When the Co monomer on Ru(0001) with a quarter of the first-layer atoms replaced by Bi is calculated with transition-state theory on RPBE with PBEsol's prefactor (remark: not checked against measurements; the adatom is metastable, as it's lower once it enters or rearranges the surface; the clean slab's structure differs between functionals; the added element's arrangement is assumed; the prefactor is assumed, and may be tenfold off), the exchange frequency per pathway with a surface atom at 25 °C is 380 s⁻¹, the exchange frequency per pathway with a surface atom at 100 °C is 42000 s⁻¹, the exchange frequency per pathway with a surface atom at 250 °C is 8.8e+06 s⁻¹ and the exchange frequency per pathway with a surface atom at 400 °C is 1.7e+08 s⁻¹.
When an ordered monolayer of the alcohol C10H5F17O (R-OH → RO* + H*, R = 1H,1H,2H,2H-perfluorodecyl, H* on a surface anion) on bare monoclinic ZrO<sub>2</sub>(-111) substrate (coverage 2.25 molecules nm⁻², 1 per surface cell) is calculated with BEEF-vdW on rev-vdW-DF2 geometries (remark: this kind of calculation missed its lab check; such changes were mostly too negative), the work function change upon coating (vacuum level shift, no band bending) is -0.94 eV.
We ran r2SCAN ΔSCF on the O atom (of those within 4 Å) whose 1s level changes most at an O vacancy (charge +2) in am-In<sub>2</sub>O<sub>3</sub> (remark: not checked against measurements; a learned potential made the glass; without the cell's charged background, about 0.2 eV higher per unit of positive charge; some sites aren't minima in HSE06; some sites include a lasting rearrangement of the glass) and found that its O 1s XPS binding-energy shift from the element's mean in the defect-free film (29-site average) is 0.33 eV, its O 1s BE shift vs. the defect-free film's O mean (lowest of 29 sites) is -0.54 eV, its E<sub>b</sub>(O 1s, highest of 29 sites) − E<sub>b</sub>(O 1s, defect-free film mean) is 1.20 eV, its mean O 1s core-level binding-energy shift over the 17 sites bonded to 3 In (relative to the O mean in the defect-free film) is 0.17 eV and its mean O 1s core-level binding-energy shift over the 11 sites bonded to 4 In (relative to the O mean in the defect-free film) is 0.56 eV.
We ran r2SCAN+rVV10 on the reaction S-S + CH3OH → S-OCH3 + H-S of one molecule with one S-S bond in GeS<sub>2</sub> in non-crystalline form (at one 2.06 Å bond picked for a low product, with the attacked S bonded to 1 S and 1 Ge, and the leaving S to 1 S and 1 Ge at an angle of 95° to the bond, with the molecule beside it, before it reacts) (remark: a learned potential made the glass) and found that its Bader charge on the attacked S atom is -0.28 e, its Bader charge of the leaving sulfur is -0.34 e, its Bader charge of the molecule-derived O is -1.17 e and its Bader charge q(H) of the transferred atom is 0.60 e.
When the Si-Si bond oxidation step in aqueous H<sub>2</sub>SO<sub>5</sub> for SiH(OH)-Si on a (100)-like edge of a ten-atom cage cluster cut from bulk Si and terminated with H (3 further explicit waters, etchant at 1 mol/L, its parts already together, a second alternative to the lowest path found, multistep oxidation) is calculated with r2SCAN-D4/SMD//B3LYP-D4 (remark: this method missed its lab check), the maximum Gibbs energy rise from the reactants or any minimum to a later transition state at 25 °C is 73.9 kJ/mol.
We ran r2SCAN+rVV10 on the reaction (O)2GaMe* + H2O → (O)2Ga(OH)* + CH4 (co-reactant's ligand exchange; following O-H* + GaMe3 → O-GaMe2* + CH4 and then O-H* + O-GaMe2* → (O)2GaMe* + CH4; the grafted Ga is bonded to two O of the surface) on OH-covered a-SiO<sub>2</sub> with 4.1 OH sites per nm² (simulation cell of area 1.45 nm²) (remark: one patch of a glass that a learned potential made) and found that its saddle-point distance R(H···C) of the bond formed in the reaction is 1.42 Å, its saddle-point distance R(Ga···O) of the bond formed in the reaction is 1.96 Å, its saddle-point distance R(O···H) of the bond broken in the reaction is 1.28 Å, its saddle-point distance R(Ga···C) of the bond broken in the reaction is 2.12 Å and its imaginary wavenumber of the transition state (lower limit) is 1348 cm⁻¹.
When an O atom (bonded to 4 Zn; 3.84 Å from the defect) at an O vacancy (charge +2; the missing O was bonded to 4 Zn; nearest metals Zn at 2.3 Å, Zn at 2.4 Å, Zn at 2.6 Å, Zn at 3.3 Å and Zn at 3.4 Å) in amorphous Ga-Zn oxide (Ga:Zn = 1:5) is calculated with r²SCAN (remark: such values missed their lab check; a learned potential made the glass), the ¹⁷O C_Q is -1.68 MHz and the η<sub>Q</sub> is 0.58.
We ran r2SCAN ΔSCF on r2SCAN+rVV10 geometries on a surface F atom (bonded to H and Al; donating an H bond to Br; level with the adsorbate-free surface's top heavy atom) beside reacted HBr (split into Br (on Al) and H (on F)) on AlN(0001) with 3/4 ML of F (1 ML = one per top-layer Al atom) (coverage = 1.00/nm2) (remark: its lab check passed, but had no case like this; the slab has an unscreened polarization field; the slab's own field lowers the top's lines by roughly 0.55 eV against the substrate's; other products may be lower) and found that its BE(F 1s) relative to E<sub>vac</sub> of the surface prior to adsorption (single-line experimental calibration) is 693.67 eV.
When a wurtzite-structured Al<sub>0.86</sub>B<sub>0.14</sub>N(0001) thin film with tungsten-terminated WN(0001) top and bottom electrodes shorted together (film of 8 cation planes, ordered alloy, rarer cation arranged in zigzag chains, WN in the NiAs structure strained in-plane to the film, one polarization domain) is calculated with r2SCAN+rVV10 (remark: not checked against measurements; the electrode is strained by up to 5.5%; an interface reacted), the out-of-plane polarization ratio P<sub>mid</sub>-film/P<sub>bulk</sub> is 101 %.
We ran r²SCAN on AlN with dual cation substitution by Ca (16.7%) and Si (16.7%) in the layered-hexagonal (h-BN-type) phase, layers held planar (in-plane lattice fixed to that of wurtzite (0001) at +1% biaxial strain, one Al<sub>32</sub>Ca<sub>8</sub>Si<sub>8</sub>N<sub>48</sub> special quasirandom structure) (remark: not checked against measurements) and found that its lattice parameter a is 3.217 Å and its cell length c is 4.644 Å.
We ran HSE06 on a B antisite on the N site in cubic BN (F-43m, No. 216) (charge -1, spin 1/2, about C3v symmetry, nucleus: N with 4 B at 1.54 to 1.59 Å, 2.51 Å from the atom with the most spin, mean of 3 alike) and found that its nitrogen-14 hyperfine interaction tensor eigenvalue closest to zero is 7.46 MHz, its intermediate-magnitude principal value of the ¹⁴N hyperfine tensor is 7.50 MHz, its ¹⁴N HFC tensor principal value of greatest magnitude is 13.9 MHz and its part of the ¹⁴N hyperfine constant a<sub>iso</sub> due to core-electron spin polarization is -1.85 MHz.
When a Pd-on-Te substitution in α-TeO<sub>2</sub> (P4<sub>1</sub>2<sub>1</sub>2, No. 92) (dopant-favourable growth limit, (Δμ_Pd, Δμ_Te) = (-0.08, -0.97) eV with respect to the elements) is calculated with r2SCAN with HSE06 band edges (remark: not checked against measurements), the formation energy at the VBM for charge state -3 is 8.95 eV, the formation energy at the VBM for charge state -4 is 12.88 eV and the energy of defect formation with the Fermi level at the gap centre is 1.57 eV.
We ran HSE06 on interstitial H near Si<sub>3</sub>N<sub>4</sub> on polar Al<sub>0.25</sub>Ga<sub>0.75</sub>N faces (Si<sub>3</sub>N<sub>4</sub> side of interface 2 between N-polar Al<sub>0.25</sub>Ga<sub>0.75</sub>N(000-1) and amorphous Si<sub>3</sub>N<sub>4</sub>, depth 0.1 Å, coordinated by 1 N in the +1 charge state and 1 Si in the -1 state) (remark: one site in one model; this method missed its lab check; includes rebonding) and found that its mass-weighted displacement ΔQ between charge states +1 and -1 is 6.1 amu^½ Å.
We ran HSE06 on a pair made of a Mg-on-Si substitution and a Mg-on-Si substitution in 4H-SiC (P6<sub>3</sub>mc, No. 186) (4H polytype, charge -1, spin 3/2, on the hexagonal site of Si and the quasi-cubic site of Si, about C1 symmetry, nucleus: Mg with 4 C at 2.05 to 2.15 Å, part of the defect, 2.09 Å from the atom with the most spin) and found that its C<sub>Q</sub>(²⁵Mg) is -12.7 MHz, its quadrupolar asymmetry parameter η<sub>Q</sub> is 0.81, its N↑ − N↓ in the atom's Voronoi cell is 0.075 electrons, its s-orbital spin population in the atom's PAW sphere is -0.004 electrons, its p-orbital spin population in the atom's PAW sphere is 0.024 electrons and its d-projected spin magnetization within the atom's PAW sphere is 0.011 electrons.
We ran binary-encounter-Bethe (BEB) theory on G0W0 levels//ωB97X-D3(BJ) on gaseous Al(OMe) (name: methoxoaluminium) (remark: not checked against measurements) and found that its electron-impact total ionization cross section (TICS) at 10 eV is 0.329 Å², its electron-impact total ionization cross section (TICS) at 12 eV is 1.06 Å², its electron-impact total ionization cross section (TICS) at 15 eV is 2.22 Å², its electron-impact total ionization cross section (TICS) at 20 eV is 4.08 Å², its electron-impact total ionization cross section (TICS) at 30 eV is 6.45 Å² and its electron-impact total ionization cross section (TICS) at 50 eV is 8.12 Å².
When tetragonal ZrO<sub>2</sub> in P42/nmc with Mg at 3.12% of the cation sites, compensating O vacancies at 1.56% and non-compensating O vacancies at 3.12% of the O sites (fully relaxed, single Zr<sub>31</sub>MgO<sub>61</sub> SQS) is calculated with LDA (remark: the same calculation in r2SCAN+rVV10 missed its lab check), the average clamped static dielectric constant is 41.0, the lowest principal static κ at fixed strain is 21.7, the intermediate principal low-frequency dielectric constant at constant strain, ionic plus electronic is 47.7 and the maximum principal value of the clamped static dielectric tensor (constant strain) is 53.5.
We ran rev-vdW-DF2//r2SCAN+rVV10 on the reaction O-In(NMe2)2* + H2O → O-In(NMe2)(OH)* + HNMe2 (co-reactant's ligand exchange; following O-H* + In(NMe2)3 → O-In(NMe2)2* + HNMe2; the grafted In is bonded to one O and one OH of the surface) on hydroxylated rutile SnO<sub>2</sub> (110) surface with terminal and bridging OH densities of 4.7 and 4.7 nm⁻² respectively (surface supercell of 1.29 nm²) (remark: not checked against measurements; sensitive to the slab's thickness; the starting fragment isn't quite the equation's) and found that its precursor-state adsorption energy before reaction (negative = bound) is -0.92 eV, its ΔE<sub>rxn</sub> from the separated reactants to the separated products is -0.22 eV, its reaction energy at the most stable site found, from separated reactants to separated products is -0.35 eV, its E<sub>rxn</sub> with the gaseous product still adsorbed, relative to the separated reactants is -0.98 eV and its desorption energy of the gas-phase product is 0.76 eV.
When F on O's site next to Nb on Hf's site in monoclinic HfO2 (P21/c) (in its lowest form at each charge) is calculated with HSE06 (remark: the supercell may bias an open shell's anisotropy; not checked against measurements), the lowest principal elastic dipole moment at charge 0 (positive sign: defect expands the lattice) is -0.6 eV, the P<sub>2</sub> (q = 0), elastic dipole tensor eigenvalue with P<sub>1</sub> ≤ P<sub>2</sub> ≤ P<sub>3</sub> (positive for expansion) is 1.6 eV and the largest eigenvalue of the defect force-dipole tensor at charge 0 (positive when the defect expands the lattice) is 4.4 eV.
We ran r2SCAN-D4//ωB97X-D3(BJ) on the product complex of the gas-phase ligand exchange Sn(CH3)4 + BH3 → SnH(CH3)3 + BH2CH3 (singlet) (remark: not checked against measurements) and found that its enthalpy at 298 K with respect to the infinitely separated reactants is -88.5 kJ/mol.
When the gas-phase addition WOF4 + SiH3N(CH3)2 → W(N(CH3)2)(SiH3O)F4 is calculated with transition-state theory with Eckart tunneling on r2SCAN-D4//ωB97X-D3(BJ) (remark: not checked against measurements; may be far slower at low pressure), the log10 k at 100 °C (high-pressure limit, k in cm³ molecule⁻¹ s⁻¹) is -18.1, the log10 k at 200 °C (high-pressure limit, k in cm³ molecule⁻¹ s⁻¹) is -17.7, the log10 k at 300 °C (high-pressure limit, k in cm³ molecule⁻¹ s⁻¹) is -17.4 and the log10 k at 400 °C (high-pressure limit, k in cm³ molecule⁻¹ s⁻¹) is -17.1.
We ran r2SCAN with HSE06 band edges on a Ta-on-Mg substitution in cubic MgZn<sub>3</sub>Se<sub>4</sub> (P-43m, No. 215) (ordered phase of the alloy) and found that its E<sub>ZPL</sub> (electron capture, initial charge +2) is 1.54 eV, its relaxation energy E<sub>rel</sub> (electron capture, initial charge +2) is 0.29 eV, its mean phonon energy E<sub>ph</sub> for capture of an electron by the +2 charge state is 23 meV, its lower bound to the Huang-Rhys S factor for electron capture at a centre in charge state +2 is 12.3, its classical energy barrier to non-radiative electron capture by the defect in charge state +2 is 1.39 eV and its emission FWHM at 300 K for electron capture in charge state +2 is 0.30 eV.
We ran RPBE//rev-vdW-DF2 on the reaction Rh(MeCp)(chd)* → Rh(MeCp)* + chd* on Rh(111) precovered with 7.6 CO per nm² (1.57 nm² cell, chd: 1,3-cyclohexadiene) (remark: the barrier may be too high, as the path starts above the reactants' lowest state; any barrier to entering the layer is left out) and found that its transition-state energy relative to the gas-phase reactant is 2.38 eV.
We ran r2SCAN+rVV10 on the ligand transfer F* + SOCl2 → Cl* + SOFCl, which hands Cl to a top Hf atom (originally bonded to 6 F) on amorphous HfF4 (1.39 nm² cell) (remark: this method missed its lab check on barriers; a lower path may exist; one site of one small amorphous model; the barrier may be largely the molecule's release from another site) and found that its intrinsic barrier from the adsorbed state is 0.74 eV, its transition state energy with respect to the separated reactants is -0.21 eV, its reverse barrier from the adsorbed products is 0.14 eV and its effective activation energy E<sub>a</sub>,eff (largest uphill climb from any state to a later one, desorption included) is 1.08 eV.
We ran r²SCAN on an O atom (bonded to 1 In and 2 Ga; 2.34 Å from the defect) at an O vacancy holding one H (charge -1; as H on metal; the missing O was bonded to 3 Ga; nearest metals Ga at 1.6 Å, In at 2.2 Å, Ga at 2.3 Å, Ga at 2.9 Å and Ga at 3.4 Å) in amorphous oxide of In and Ga in the atomic ratio 1:2 (remark: not checked against measurements; a learned potential made the glass; metals trap two of the electrons, and in HSE06 such forms are almost never as stable as charge +1; without the cell's charged background, about 0.2 eV higher per unit of positive charge; with the core hole its sign may differ) and found that its initial-state O 1s binding energy relative to the average for oxygen in the defect-free film is 0.26 eV and its ΔE<sub>B</sub>(O 1s, initial state) with respect to the same site in the defect-free cell is -0.02 eV.
When H_i in a-In-Hf-Zn-O (In:Hf:Zn = 3:1:2) (averaged across sites) is calculated with HSE06 (relaxed in HSE06) (remark: a learned potential made the glass; not checked against measurements; leaves out levels buried in the valence band, so may be too shallow; some of its traps are shallow in r2SCAN, and may ionise in a larger cell), the filled defect level E<sub>d</sub> − E<sub>CBM</sub> (Kohn-Sham), charge -1, as a hydroxyl beside two trapped electrons is -1.19 eV.
When the reaction Cu(Me-amd)* → Cu* + Me-amd* on Al/Cu-terminated θ-CuAl2(101) (Me-amd: N,N'-dimethylacetamidinate) is calculated with harmonic transition-state theory on rev-vdW-DF2 (remark: this method missed its lab check on barriers), the log₁₀ of the forward rate constant k<sub>f</sub> (s⁻¹) at 200 °C is 8.1, the log₁₀ of the forward rate constant k<sub>f</sub> (s⁻¹) at 300 °C is 8.8, the log₁₀ of the forward rate constant k<sub>f</sub> (s⁻¹) at 400 °C is 9.3, the log10 of the reverse rate coefficient in s⁻¹ per surface site at 300 °C, for unit coverages of the reacting species is 10.0 and the log10 of the reactive sticking coefficient at 300 °C is 0.0.
We ran HSE06 ΔSCF on r2SCAN geometries on a pair made of a N-on-P substitution and a Si-on-In substitution in zinc-blende InP (F-43m, No. 216) (charge +1, atom: N with 1 Si at 1.79 Å and 3 In at 2.39 Å, part of the defect) (remark: such values missed their lab check; one k-point can split like atoms by about 0.3 eV) and found that its N 1s binding energy minus that of nitrogen substituting for phosphorus in charge state 0 is 0.69 eV.
We ran ωB97M-V//ωB97X-D3(BJ) on the protonolysis reaction Nb(NH<sub>2</sub>)F<sub>4</sub>(g) + NH<sub>3</sub>(g) → Nb(NH<sub>2</sub>)<sub>2</sub>F<sub>3</sub>(g) + HF(g) (remark: this method missed its lab check on transition metals' reaction enthalpies) and found that its ΔH<sub>rxn</sub> at 298 K is 74.2 kJ/mol, its Δ<sub>r</sub>G(100 °C, 1 bar) is 75.7 kJ/mol, its Δ<sub>r</sub>G(200 °C, 1 bar) is 75.7 kJ/mol, its Δ<sub>r</sub>G(300 °C, 1 bar) is 75.4 kJ/mol and its Δ<sub>r</sub>G(400 °C, 1 bar) is 74.8 kJ/mol.
We ran HSE06 on r2SCAN geometries on an O atom (bonded to 4 In at 2.06 to 2.25 Å) in amorphous In-Ga-Zn oxide (In:Ga:Zn = 10:1:1) (defect-free, quenched sample 5) (remark: such values missed their lab check; a learned potential made the glass; the sign means little, as η is near 1) and found that its ¹⁷O C_Q is 1.62 MHz.
We ran LAK on r2SCAN geometries on Ti-doped GaAs (F-43m, 6.9×10²⁰ cm⁻³, 3.12% of Ga sites substituted) (neutral dopants in a periodic supercell, lattice constants fixed at the undoped r2SCAN values, -42m site symmetry, without SOC) (remark: not checked against measurements; another form is close in energy, and other methods may prefer it; one dopant per cell can't show mixed charge states) and found that its number of free carriers per dopant atom in the host bands is 0.00.
We ran RPBE on a single In atom adsorbed at an A-type, square-microfaceted step of Ir(111) (remark: the same calculation in r2SCAN+rVV10 missed its lab check on metal adatoms) and found that its E<sub>ads</sub> at the step foot (vs. free atom, negative = bound) is -3.743 eV.
When a pair made of a F-on-O substitution and a Ga-on-Al substitution in θ-Al<sub>2</sub>O<sub>3</sub> (charge 0, spin 1/2, on the Al site with 4 O at a mean 1.77 Å and the O site with 3 Al at a mean 1.83 Å, about Cs symmetry, nucleus: O with 3 Al at 1.73 to 1.88 Å, 4.11 Å from the atom with the most spin) is calculated with r2SCAN on HSE06 geometries (remark: this charge is never the stable one), the C<sub>Q</sub>(¹⁷O) is 2.51 MHz and the N↑ − N↓ in the atom's Voronoi cell is 0.005 electrons.